DFT (PBEsol) gives the In_Si defect (8-fold site) in tetragonal ZrCuSi2 [P4/nmm, tetragonal] (1 in 16) an energy of substitution of 1.2 eV.